Calculated properties

gas-phase ion-pair formation e⁻ + TiCl4(thf) → TiCl4⁻ + THF⁺ + e⁻, thf: tetrahydrofuran by ωB97M-V//ωB97X-D3(BJ) (remark: not checked against measurements) → thermochemical threshold at 0 K 6.73 eV
A-La2O3, substitutional Ge on the La site (Ge(La)), net spin 1 μB at charge 0 and 0 μB at charge -1, in a metastable form at charge -1 by DFT-HSE06 (remark: one charge is never the lowest (negative U); such values missed their lab check) → E_rel (q = 0, from the q = -1 geometry) 1.71 eV, E_rel (q = -1, from the q = 0 geometry) 1.77 eV
clean anatase TiO2(101), C atom (bonded to H, 2 C and Mg; one of 2 alike) of intact adsorbed MgCp2, coverage 0.86 per nm² by r2SCAN on r2SCAN+rVV10 geometries (remark: partly dissociated, with a bond stretched by over 18%) → net Bader charge of the carbon atom in the ground state -0.36 e, final-state partial charge on C from Bader analysis, including the charge of the core hole -1.34 e, screening electrons gained by the adsorbate with the core hole (Bader count, which overstates charge transfer) 0.22, max–min spread in initial-state C 1s chemical shifts among like atoms 0.24 eV
clean (-111) face of ZrO2 in the monoclinic phase, N atom (bonded to 2 H and N, and to Zr of the surface) of intact adsorbed N2H4, coverage 0.75 per nm² by HSE06 ΔSCF on r2SCAN+rVV10 geometries (remark: not checked against measurements) → N 1s core-electron binding energy shift (ΔCEBE) relative to N bound to 2 H and N in an isolated N2H4 molecule 0.93 eV
alpha-quartz SiO2 in P3221, Hf-Mg pair (Hf(Si)–Mg(Si)), in its lowest form at each charge by DFT-r2SCAN (remark: the pair may not be bound; not checked against measurements) → relaxation volume (charge state -2, electron reservoir at the VBM) 35.0 Å^3, relaxation volume (charge state -2, electron reservoir at the CBM) 5.2 Å^3, slope of defect formation energy vs. (001) biaxial tensile strain, charge state -2, Fermi level at VBM -176 meV/%, strain derivative of the defect formation energy for uniaxial stress along [100] (tensile strain positive), charge state -2, E_F at the VBM, minimum over defect orientations -112 meV/%, maximum strain derivative of the defect formation energy over orientations, uniaxial tension along [100], charge state -2, Fermi level at the VBM -32 meV/%
amorphous InGaZnO_x (In/Ga/Zn molar ratio 2/1/2), In atom (bonded to 5 O; 3.36 Å from the defect) at interstitial H (charge -1; as a hydroxyl; nearest metals Zn at 2.5 Å, In at 2.7 Å, In at 2.8 Å, In at 3.0 Å and Zn at 3.1 Å) by LAK on r2SCAN geometries (remark: such values missed their lab check, which had only other elements; a learned potential made the glass; metals trap two of the electrons, and in HSE06 such forms are almost never as stable as charge +1; includes a lasting rearrangement of the glass) → ¹¹⁵In quadrupole coupling C_Q (eQV_zz/h) -66 MHz
cubic rocksalt (B1) GaN with lithium and silicon substituting 12.5% and 25% of the cations, respectively, stress-free, one quasi-random Ga30Si12Li6N48 cell by r2SCAN+rVV10 → average Bader charge per Ga atom 1.74 e, average Bader charge per Li atom 0.88 e, average Bader charge per Si atom 3.12 e, average Bader charge per N atom -1.98 e
the reactant complex of the gas-phase protolysis Sn(OH)2Cl2 + H2O → Sn(OH)3Cl + HCl, singlet by PW6B95-D3(BJ)//ωB97X-D3(BJ) (remark: not checked against measurements) → 298 K enthalpy referenced to the isolated reactants -49.4 kJ/mol
w-ZnS:Cd with Cd at 4.17% of cation sites, stress-free, one quasi-random Zn46Cd2S48 cell by DFT-PBEsol (remark: not checked against measurements) → piezoelectrically stiffened longitudinal sound velocity along the c axis 5.88 km s⁻¹
parallel CdI2-type ZnBr2-on-ZrS2 bilayer, AbC AbC stacked, sites lettered from the bottom, anions in capitals, strained to a common lattice by rev-vdW-DF2 (remark: not checked against measurements) → calculated bandgap energy 1.2 eV
the reaction H2O* → OH* + H* on Mo(110) precovered with 2.3 acac per nm², 1.75 nm² cell, acac: acetylacetonate by rev-vdW-DF2 (remark: the layer has a lower arrangement that the search missed; the barrier may be too high, as the path starts above the reactants' lowest state) → r(O···H) of the scissile bond in the transition structure 1.19 angstrom, magnitude of the imaginary frequency at the transition state in the rigid-slab approximation 1163 cm⁻¹, net Bader charge of the adsorbate at the transition state -0.36 e, zero-point vibrational energy correction to the forward reaction barrier -0.20 eV
GaN, Mg-F pair (Mg(Ga)–F(i)), charge -1, spin 1/2, about Cs symmetry, nucleus: Ga with 4 N at 1.95 to 1.96 Å, 2.7 Å from the atom with the most spin by DFT-HSE06 (remark: the isotropic part lacks core polarization) → Fermi contact term for ⁶⁹Ga -24.7 MHz, dipolar hyperfine coupling T(⁶⁹Ga) (A∥ = A_iso + 2T) 0.72 MHz
amorphous InGaZnO_x (In/Ga/Zn molar ratio 1/2/1), O atom (bonded to 1 Ga and 2 Zn; 2.95 Å from the defect) at interstitial H (charge -1; as a hydroxyl; nearest metals Zn at 2.3 Å, Zn at 2.4 Å, Zn at 2.6 Å, Ga at 2.8 Å and Ga at 3.5 Å) by DFT-r2SCAN (remark: not checked against measurements; a learned potential made the glass; metals trap two of the electrons, and in HSE06 such forms are almost never as stable as charge +1; includes a lasting rearrangement of the glass; without the cell's charged background, about 0.2 eV higher per unit of positive charge; with the core hole its sign may differ) → ΔE_B(O 1s, initial state) with respect to the pristine-film O average -0.46 eV, initial-state O 1s core-level binding energy shift relative to the same atom in the defect-free structure -0.26 eV
the gas-phase dissociative ionization e⁻ + Si(NH2)(NMe2) → Si(NH2) + NMe2⁺ (rearranged) + 2 e⁻ by CCSD(T)//ωB97X-D3(BJ) (remark: not checked against measurements) → thermochemical threshold at 0 K 9.52 eV
h-BN-like Zn0.67Mg0.33O with 8.33% Al and 4.17% compensating vacancies on the cation sublattice, constrained to be planar, stress-free, one quasi-random Zn26Mg16Al4O48 cell by HSE06 on r2SCAN+rVV10 geometries (remark: not checked against measurements) → valence-band maximum relative to that of the wurtzite phase, aligned at the anions -0.40 eV, E_CBM − E_CBM(wurtzite), aligned at the anions 0.10 eV
amorphous InGaZnO_x (In/Ga/Zn molar ratio 5/1/6), O atom (bonded to 4 Zn; 3.14 Å from the defect) at an O vacancy (charge +2; the missing O was bonded to 2 In and 2 Zn; nearest metals In at 2.2 Å, Zn at 2.5 Å, Zn at 2.5 Å, Zn at 2.9 Å and Zn at 3.2 Å) by HSE06 on r2SCAN geometries (remark: such values missed their lab check; a learned potential made the glass; includes a lasting rearrangement of the glass) → NQCC C_Q for ¹⁷O 2.05 MHz
4H-SiC in P63mc, B-Mg pair (B(Si)–Mg(Si)), 4H polytype, charge -2, spin 1/2, on the quasi-cubic site of Si and the quasi-cubic site of Si, about C1 symmetry, nucleus: C with 4 Si at 1.87 to 1.90 Å, 2.88 Å from the atom with the most spin by DFT-HSE06 → A_iso(¹³C) 13.6 MHz, dipolar part of the ¹³C hyperfine interaction, (A∥ − A_iso)/2 6.25 MHz, spin-up minus spin-down electron count in the atom's Voronoi cell 0.054 electrons, l = 0 projected spin population in the atom's PAW sphere 0.003 electrons, p contribution to the site's PAW-sphere spin magnetisation 0.033 electrons
step in which adsorbed CHCHO and adsorbed O react to give adsorbed CHCO and adsorbed OH on Ir(100) by harmonic transition-state theory on rev-vdW-DF2 (remark: this method missed its lab check on barriers; a much lower path may exist) → log10 k_fwd (s⁻¹ per site, unit coverages) at 200 °C 0.0, log10 k_fwd (s⁻¹ per site, unit coverages) at 300 °C 2.5, log10 k_fwd (s⁻¹ per site, unit coverages) at 400 °C 4.2, log10 of the site-normalized backward rate constant in s⁻¹ at unit coverages, 300 °C -0.6
NH2/NH-terminated β-Si3N4(0001) with 6.0 NH2 nm⁻² and 6.0 NH nm⁻², Si atom (in H5N2Si; bonded to 2 H and N, and to N of the surface) of the adsorbed product of the step N-SiH2Cl* + N2H4 → N-SiH2(NHNH2)* + HCl (earlier: SiH2Cl2 binds at N-H and loses Cl as HCl), coverage 0.67 per nm² by HSE06 ΔSCF on r2SCAN+rVV10 geometries (remark: its lab check passed, but had no case like this; the product may have lower forms) → Si 2p3/2 core-level binding energy (CLBE, from the surface's pre-adsorption vacuum level, aligned to one measured peak) 105.26 eV, Si 2p3/2 binding energy shift relative to the substrate peak 0.58 eV
free-standing ZrO2 slab (parent phase: polar orthorhombic Pca21, orientation: (001), cation layers: 6), polar axis c, 1×2 cell, with 2 × (OH⁻ added on the positive face and H⁺ added on the negative face), doped with 1 La for Zr and 1 F for O per 53 Å² cell, dopants in the outermost cation layer at the polarization's positive face by r2SCAN on r2SCAN+rVV10 geometries (remark: not checked against measurements; sensitive to the arrangement of H) → dopant-induced shift in the vacuum-level step ΔE_vac (P+ surface minus P− surface) 0.14 eV
oxygen vacancy near the HfO2/Si(001) interface, 2.7 Å into the amorphous HfO2 from interface 1, the upper (001) face of Si against HfO2, total charge 0, reaction: the O vacancy + H2 → 2 H on its cations by DFT-r2SCAN (remark: one path at one site in one model; the H2 is bound to the site; a doubtful saddle; no saddle lies above both ends; not checked against measurements) → E_a,rev 2.09 eV
WNi4 in I4/m, averaged over orientations, single crystal with fully diffuse surfaces by r2SCAN + SOC + a Boltzmann size-effect model (remark: not checked against measurements; its bulk resistivity comes from a calculation that missed its lab check) → electrical resistivity at T = 295 K for a square cross-section interconnect line with 5 nm width 59.3 micro-ohm cm, electrical resistivity at T = 295 K for a square cross-section interconnect line with 10 nm width 44.7 micro-ohm cm, electrical resistivity at T = 295 K for a square cross-section interconnect line with 20 nm width 37.5 micro-ohm cm, electrical resistivity at T = 295 K for a square cross-section interconnect line with 50 nm width 33.4 micro-ohm cm
Sn solute at the Σ3 (111)[1-10] STGB in fcc Rh, most stable site, one solute atom per 0.75 nm² by DFT-r2SCAN → nearest Rh neighbor distance of the Sn solute 2.72 angstrom, Bader charge on the Sn solute atom 0.92 e, Voronoi polyhedral volume of the Sn solute atom 14.4 Å^3
ordered In0.125Al0.875N in Cm, substitutional Na on the Al site (Na(Al)), an ordered alloy, on the 2a site with 4 N neighbours at a mean 1.91 Å by DD-RSH-CAM (remark: a charge may not be stable) → (+1/+4) thermodynamic transition level above the valence band edge 0.20 eV, (+1/+4) thermodynamic transition level below the conduction band edge 5.01 eV
TaC in Fm-3m, unsupported (100) film with a thickness of 0.67 nm, made, 3 atomic layers, 300 K, current along [001] by PBEsol + non-self-consistent spin-orbit coupling on rescaled r2SCAN geometries (remark: not checked against measurements) → ballistic electrical conductance per unit width with a rigid -0.2 eV shift of the Fermi level 6.51 G₀/nm, ballistic electrical conductance per unit width with a rigid -0.1 eV shift of the Fermi level 7.36 G₀/nm, ballistic electrical conductance per unit width with a rigid +0.1 eV shift of the Fermi level 7.81 G₀/nm, ballistic electrical conductance per unit width with a rigid +0.2 eV shift of the Fermi level 7.97 G₀/nm
Si–Si bond cleavage by aqueous NH2O⁻ at the (111)-like Si(OH)-Si corner site of the H-terminated Si10 cage cluster, 3 further explicit waters, etchant at 1 mol/L, associative path by ωB97M-V/SMD//B3LYP-D4 (remark: this method missed its lab check; the change with temperature is unreliable) → Δ‡G at 80 °C (greatest increase from the reactants or any preceding local minimum) 38.9 kJ/mol, log10 k (Eyring, per bond, k in s⁻¹, 80 °C, 1 M etchant) 7.1
reaction Ru(C6H6)(chd)* → Ru(chd)* + C6H6* on Al-terminated RuAl(100) precovered with 6.2 CH3 per nm², 1.61 nm² cell, chd: 1,3-cyclohexadiene by optB88-vdW//rev-vdW-DF2 (remark: the same calculation in rev-vdW-DF2 missed its lab check on clean surfaces' barriers; the clean surface's value is doubtful) → transition-state energy relative to that on the clean surface, both referenced to the gas phase 0.02 eV
otherwise H-covered Si(110), band of the Si-H stretch of SiH bonded to three Si (2 modes per cell) beside the reacting site before the step Ga(CH3)3(g) → Ga(CH3)2* + CH3* (at two bonded surface atoms (bare Si and bare Si)), 1.3 nm² cell by r2SCAN+rVV10 (remark: not checked against measurements) → I_IR per cell (E ⊥ surface) 16 km/mol
ring opening of adsorbed cyclo[CCHCHCHCHCH] to CHCHCHCHCCH* on Cu(111) by optB88-vdW//rev-vdW-DF2 (remark: not checked against measurements) → reaction energy at infinite separation of the adsorbed species 1.86 eV
α-quartz GeO2, Ni at an interstitial site (Ni(i)) by DD-RSH-CAM → distance between Ni and its nearest neighbor O in the +4 charge state 1.98 angstrom, distance between Ni and its nearest neighbor O in the +3 charge state 2.05 angstrom, distance between Ni and its nearest neighbor O in the +2 charge state 1.99 angstrom, distance between Ni and its nearest neighbor O in the +1 charge state 2.07 angstrom, distance between Ni and its nearest neighbor O in the 0 charge state 1.90 angstrom, distance between Ni and its nearest neighbor O in the -1 charge state 2.04 angstrom
TiAlN2 in I41/amd, interstitial vanadium diffusion, an ordered alloy by DFT-r2SCAN → q_Bader(V) at the transition state 0.31 e, V magnetic moment at the saddle point 0.46 Bohr magnetons, relaxation volume at the saddle point 23.1 Å^3, minimum V-N distance at the transition state 1.85 angstrom, minimum V-Al distance at the transition state 2.20 angstrom, minimum V-Ti distance at the transition state 2.31 angstrom
HfO2 (amorphous, surface OH: 6.7 nm⁻²), band of the Hf-O stretch of OH bonded to Hf and Mo (mixed with the skeletal bend at Mo bonded to Cl and four O; Hf-O stretch of O bonded to Hf and Mo; one mode per cell) at the reacting site after the step O-H* + MoO2Cl2 → O-MoO2Cl* + HCl, 1.2 nm² cell by DFT-PBEsol (remark: not checked against measurements; one small patch, and a learned potential made the glass; the product may have lower forms; less sure, as it couples to atoms that were held) → I_IR per cell (E ⊥ surface) 0.2 km/mol